Au1 Pd2 Sc3 (P4/mmm), fixed Sc₃Pd₂Ni cell | HSE06 | computed bandgap energy: 0.0 eV
Ge4 N8 Si1 Sn1 (Pm) | PBEsol | longitudinal sound speed in the polycrystalline material: 6.677 km s⁻¹ | polycrystalline transverse sound velocity: 3.640 km s⁻¹ | Debye temperature ΘD from the average sound velocity: 519.7 K
PbCl2 (P21/m), +0.5% biaxial strain in the (100) plane | vdW-DF2 | minimum optical phonon frequency ω_min at the Γ point (imaginary modes negative): 38.37 cm^-1
Ag3 Ca1 Si2 (P6/mmm) | PBEsol (remark: without LO-TO splitting) | top zone-centre optical mode: 294 cm^-1
Fe1 Te1 (P6₃/mmc), fixed PdTe cell | PBEsol (remark: without LO-TO splitting) | top zone-centre optical mode: 147 cm^-1
quaternary Heusler MnCoNiSn (F-43m), -1% biaxial strain parallel to (001) | r2SCAN (remark: without LO-TO splitting) | top zone-centre optical mode: 240 cm^-1
Mo2PtNi (I4/mmm) | HSE06 | computed bandgap energy: 0.0 eV
C1 F2 Sc2 (P-3m1) | PBEsol | effective mass of electrons: 0.59 mₑ
Heusler MnCo₂Si, +4.5% biaxial strain parallel to (110), zero out-of-plane strain | r2SCAN (remark: without LO-TO splitting) | top zone-centre optical mode: 304 cm^-1
ZrV3C4 (Pm-3m) | PBEsol (remark: without LO-TO splitting) | top zone-centre optical mode: 805 cm^-1
orthorhombic BaSi2 (Pnma), -2% uniaxial strain along [010] | r2SCAN | maximum distance from Ba to its first-shell neighbors: 3.970 angstrom | mean lateral strain ε_lat: 0.642 %
InO (I4/mmm) | r2SCAN | mean atomic volume: 18 Å³ per atom
Au2 F8 Li1 Na1 (C2/m), +1.2% biaxial strain parallel to (001) | GLLB-SC | computed lowest direct bandgap: 4.091 eV
Cd2 Hg3 S1 Se4 (R3m) | MACE-MPA-0 (machine-learned potential) | mean atomic volume: 30 Å³ per atom
Li2ZnSnS4 (I-42m) | vdW-DF-C09 | effective mass of electrons: 0.26 mₑ
Al1 Pt2 Ta1 (Pmm2), fixed MgTaPt₂ cell | HSE06 | computed bandgap energy: 0.0 eV